Computed values

Task: estimate the ωB97M-V/SMD//B3LYP-D4 result for the third transition state in the aqueous oxidation of the In-P bond of In(OH)2(H2O)-PH2 (a cluster model of InP) by HO2⁻ (3 further explicit waters, etchant at 1 mol/L, multistep oxidation; at this point: In-P breaks and H transfer).
Answer: Wiberg bond order (WBO) of the indium–phosphorus bond to the leaving group 0.41, partial charge on the central In from IAO population analysis 1.41 e and IAO partial charge of the leaving phosphorus atom 0.69 e